DFT results

Formula; Space group; Case; Theory; Remark; Result
baddeleyite-type hafnium oxide; -; C–H complex (C_{O}–H_{i}), O site with Hf coordination number 3 and average bond distance 2.08 Å, supercell moment 0 μB for charge +1, 1 μB for charge 0; r2SCAN + one-dimensional multiphonon theory with HSE06 coupling; "it has rearranged away from the named sites; a lower electronic state was found; one charge is never the lowest (negative U); the carrier changes its orbital on the way; one vibration describes it poorly; from an extrapolated curve; other routes probably dominate; near or past the s-wave limit, so it only shows fast capture; such values missed their lab check badly, and real capture can be far faster"; direct multiphonon capture cross-section at 300 K (electron capture at charge +1) 1.9e-15 cm²
gas-phase reaction MnCl3 → MnCl2 + Cl; -; -; a collision-limit estimate on CCSD(T)//PBE0-D3(BJ); "not checked against measurements; a large T1 diagnostic"; "log10 of an upper bound on the high-pressure rate constant in s⁻¹ (200 °C) -1.4; log10 of an upper bound on the high-pressure rate constant in s⁻¹ (300 °C) 1.6; log10 of an upper bound on the high-pressure rate constant in s⁻¹ (400 °C) 3.6"
gas-phase reaction HfF2 → HfF + F; -; -; a collision-limit estimate on r2SCAN-D4//PBE0-D3(BJ); "not checked against measurements; spin-orbit coupling is treated only roughly; the program warned about an electronic state"; "log10 of an upper bound on the high-pressure rate constant in s⁻¹ (200 °C) -57.4; log10 of an upper bound on the high-pressure rate constant in s⁻¹ (300 °C) -44.5; log10 of an upper bound on the high-pressure rate constant in s⁻¹ (400 °C) -35.5"
CHC adsorbed on Si-terminated PtSi(011) (axes b < a < c); -; -; r2SCAN+rVV10//rev-vdW-DF2; the same calculation in rev-vdW-DF2 missed its lab check; formation energy (against CH4(g) and H2(g)) 3.74 eV
gaseous Mo(NtBu)2H⁺; -; cation of: bis(tert-butylimido)hydridomolybdenum; ωB97M-V//ωB97X-D3(BJ); -; ground-state spin multiplicity 1
alpha-quartz silica; P3221; C–H complex (C_{Si}–H_{i}), charge 0, spin 1/2, about C1 symmetry, nucleus: Si with 4 O at 1.61 to 1.65 Å, 2.66 Å from the atom with the most spin; r2SCAN on HSE06 geometries; this charge is never the stable one; net spin on the atom (in its Voronoi cell) 0.004 electrons
diamond-cubic germanium; Fd-3m; Ni at an interstitial site (Ni_{i}), uncharged; r2SCAN + T-matrix; "not checked against measurements; rough, as an atom is too loosely held to be harmonic"; resonant phonon-scattering frequency 1.5 THz
bare tungsten(110); -; "reaction [C4H10O3P]* + Mo(CO)6 → [C4H10O3P]Mo(CO)5* + CO at a full inhibitor layer of butylphosphonic acid (bound by BuPO3H2 → PC4H10O3* + ½ H2; 5.4 per nm²), less one molecule per cell,, 1.48 nm² surface unit cell, gas-phase pressure of 10 Pa"; transition-state theory on rev-vdW-DF2//r2SCAN+rVV10; "not checked against measurements; a higher saddle may lie on the way; from a constrained structure, not a true saddle; the reference layer relaxed to a lower form; the separated products may be too high; with estimated vibrations"; "log10 of the net rate per site in s⁻¹, ignoring competing reactions (150 °C) -22.2; log10 of the net rate per site in s⁻¹, ignoring competing reactions (250 °C) -18.4; log10 of the net rate per site in s⁻¹, ignoring competing reactions (350 °C) -15.7"
SiHF3 adspecies on the Si termination of NbSi2(10-12); -; -; detailed balance with unit sticking on optB88-vdW//rev-vdW-DF2; "the same calculation in rev-vdW-DF2 missed its lab check on binding energies; some starts fell apart, so it may be short-lived"; "log10 of the desorption rate constant in s⁻¹ (200 °C) 12.4; log10 of the desorption rate constant in s⁻¹ (300 °C) 12.7; log10 of the desorption rate constant in s⁻¹ (400 °C) 13.0"
gas-phase ligand exchange MoH2Cp2 + SiH3N(CH3)2 → MoH(N(CH3)2)Cp2 + SiH4; -; -; PW6B95-D3(BJ)//ωB97X-D3(BJ); not checked against measurements; reaction enthalpy at 298 K 82.0 kJ/mol
amorphous indium gallium zinc oxide with an atomic ratio of In:Ga:Zn = 3:1:1; -; "O atom (bonded to 2 Ga and 1 Zn; 3.47 Å from the defect) at an O vacancy holding two H (charge 0; as two H on metals; the missing O was bonded to 1 In and 3 Zn; nearest metals Zn at 1.9 Å, Zn at 2.1 Å, In at 2.1 Å, Zn at 2.8 Å and Zn at 3.3 Å)"; HSE06 on r2SCAN geometries; "such values missed their lab check; a learned potential made the glass"; quadrupole coupling C_Q of ¹⁷O 4.57 MHz
platinum; Fm-3m; Re_Pt at the (111) intrinsic stacking fault; r2SCAN; not checked against measurements; segregation energy (on the site nearest the fault plane, negative if bound) -0.039 eV